Simulation summary

Compound; System; Functional; Remark; Result
the gas-phase reaction ZnMe(NEtMe) → ZnMe + NEtMe; -; a collision-limit estimate on ωB97M-V//PBE0-D3(BJ); not checked against measurements; "log10 of an upper bound on the high-pressure rate constant in s⁻¹ (200 °C) -13.8; log10 of an upper bound on the high-pressure rate constant in s⁻¹ (300 °C) -8.1; log10 of an upper bound on the high-pressure rate constant in s⁻¹ (400 °C) -4.2"
glassy Zn₂SiO₄; reaction Si-O + H2O → Si-OH + H-O of one molecule with one Si-O bond, at a representative 1.65 Å Si–O bond, with the attacked Si coordinated by 4 O, and the leaving O by 1 Si and 2 Zn at 117° and 134° to that bond; PBE0-D3(BJ) on r²SCAN+rVV10 geometries; "not checked against measurements; a learned potential made the glass; other bonds change too; the search is unsure in glasses with a metal"; energy of the molecule beside the bond before it reacts (relative to the free gas and the empty glass) -0.49 eV
the reaction TiCl4* + AlH3* → AlH3Cl* + TiCl3* on Al-terminated Al3Ti(110); -; harmonic transition-state theory on r²SCAN+rVV10//rev-vdW-DF2; the same calculation in rev-vdW-DF2 missed its lab check on barriers; "log10 of the forward rate constant in s⁻¹ (200 °C, per site at unit coverages) 5.8; log10 of the forward rate constant in s⁻¹ (300 °C, per site at unit coverages) 7.0; log10 of the forward rate constant in s⁻¹ (400 °C, per site at unit coverages) 7.8"
OH-covered m-HfO₂(-111) (terminal hydroxyls: 2.3 nm⁻², bridging hydroxyls: 2.3 nm⁻²); MoO2Cl2 adsorbed, 1.31 nm² surface unit cell, gas-phase pressure of 10 Pa; transition-state theory on rev-vdW-DF2//r²SCAN+rVV10; not checked against measurements; log10 of the equilibrium fractional coverage by the intact molecule, ignoring reactions (250 °C) 0.0